Computed values

With rev-vdW-DF2, we obtain for the (110) surface of LiTl [Pm-3m] (7.2 Å film) (remark: doubtful: it includes the strain energy of another functional's geometry) an E_surf of 0.58 J/m2. Calculations on a (11-20)-oriented surface of As1 Ga3 In2 Sb4 [R3m] (thickness t = 6.6 Å) with LDA (remark: doubtful: it includes the strain energy of another functional's geometry) yield an E_surf of 0.64 J/m2. Calculations on a (010)-oriented surface of CsRbAuP (cesium rubidium gold phosphide) [Ama2] (thickness t = 7.6 Å) with r²SCAN+D4 yield an E_surf of 0.41 J/m2. Calculations on a (11-20)-oriented surface of indium gallium zinc oxide (InGaZnO4) [R3m] (thickness t = 6.6 Å) with PBEsol yield an E_surf of 1.09 J/m2. Calculations on a (11-20)-oriented surface of BaYZn2Ge2 (barium yttrium zinc germanide) [P-3m1] (thickness t = 6.4 Å) with PET-OMat-S (machine-learned potential) yield an E_surf of 0.77 J/m2. Calculations on the (100) surface of YNiGe2 [Cmcm] (4.0 Å film) with HSE03 (remark: doubtful: it includes the strain energy of another functional's geometry) yield an E_surf of 1.29 J/m2. Calculations on a (100)-oriented surface of Mg3ZnO4 (magnesium zinc oxide) [P4/nmm] (thickness t = 6.0 Å) with SevenNet-l3i5 (machine-learned potential) yield an E_surf of 1.78 J/m2. With PBEsol, we obtain for the (101) surface of ScZr5Ru4 [P4/mmm] (12.7 Å film) an E_surf of 2.34 J/m2. Calculations on a (110)-oriented surface of MgSc3Fe2 intermetallic [P4/mmm] (thickness t = 8.8 Å) with r2SCAN yield an E_surf of 1.02 J/m2. Calculations on a (110)-oriented surface of InGaBi2 intermetallic [I-42d] (thickness t = 9.2 Å) with BEEF-vdW (remark: doubtful: it includes the strain energy of another functional's geometry) yield an E_surf of 0.28 J/m2. With BEEF-vdW, we obtain for the (010) surface of Cu2I3 [Cc] (6.1 Å film) (remark: doubtful: it includes the strain energy of another functional's geometry) an E_surf of 0.16 J/m2. Calculations on the (010) surface of CaNb2O6 [C2/m] (7.6 Å film) with HSE12s (remark: doubtful: it includes the strain energy of another functional's geometry) yield an E_surf of 0.92 J/m2. Calculations on a (100)-oriented surface of Cl4 Cs2 O2 Ru1 [I4/mmm] (thickness t = 10.9 Å) with HSE06 yield an E_surf of 0.09 J/m2. Calculations on the (010) surface of Cu2SnS3 [Imm2] (11.4 Å film) with LDA (remark: doubtful: it includes the strain energy of another functional's geometry) yield an E_surf of 0.47 J/m2. Calculations on a (110)-oriented surface of In8Sn3 intermetallic [C2/m] (thickness t = 8.7 Å) with HSE06 (remark: doubtful: it includes the strain energy of another functional's geometry) yield an E_surf of 0.34 J/m2. With r²SCAN-L, we obtain for a (001)-oriented surface of lithium superoxide (LiO2) [Pa-3] (thickness t = 7.2 Å) (remark: doubtful: it includes the strain energy of another functional's geometry) an E_surf of 0.08 J/m2.